When bixbyite In$_2$O$_3$ [Ia-3] is calculated with r2SCAN + spin-orbit coupling, the magnitude of the valence-band spin splitting is 0.00 meV, the valence-band spin-splitting coefficient α is 0.00 eV Å, the CB spin splitting is 0.00 meV and the spin-splitting parameter α of the conduction band is 0.00 eV Å. When C7H5AgN4 [P21/c] is calculated with r2SCAN + spin-orbit coupling, the magnitude of the valence-band spin splitting is 0.00 meV, the valence-band spin-splitting coefficient α is 0.00 eV Å, the CB spin splitting is 0.00 meV and the spin-splitting parameter α of the conduction band is 0.00 eV Å. We ran r2SCAN + spin-orbit coupling on C$_{10}$H$_{16}$Li$_4$N$_2$O$_{10}$ [P-1] and found that its magnitude of the valence-band spin splitting is 0.00 meV, its valence-band spin-splitting coefficient α is 0.00 eV Å, its CB spin splitting is 0.00 meV and its spin-splitting parameter α of the conduction band is 0.00 eV Å. We ran r2SCAN + spin-orbit coupling on BO$_8$Si$_3$Tl [P-1] and found that its magnitude of the valence-band spin splitting is 0.00 meV, its valence-band spin-splitting coefficient α is 0.00 eV Å, its CB spin splitting is 0.00 meV and its spin-splitting parameter α of the conduction band is 0.00 eV Å. When BeMgO$_2$ [Pna2$_1$] is calculated with r2SCAN + spin-orbit coupling, the magnitude of the valence-band spin splitting is 0.00 meV and the CB spin splitting is 0.00 meV. We ran r2SCAN + spin-orbit coupling on CaCl$_6$InTl [P-31c] and found that its magnitude of the valence-band spin splitting is 0.00 meV, its valence-band spin-splitting coefficient α is 0.00 eV Å, its CB spin splitting is 0.00 meV and its spin-splitting parameter α of the conduction band is 0.00 eV Å. When CdCu$_2$S$_2$Se$_2$Si [Fmm2] is calculated with r2SCAN + spin-orbit coupling, the magnitude of the valence-band spin splitting is 0.00 meV, the valence-band spin-splitting coefficient α is 0.08 eV Å, the CB spin splitting is 0.00 meV and the spin-splitting parameter α of the conduction band is 0.23 eV Å. We ran r2SCAN + spin-orbit coupling on Nb$_3$O$_{24}$Sc$_{11}$ [P1] and found that its magnitude of the valence-band spin splitting is 0.00 meV and its CB spin splitting is 0.00 meV.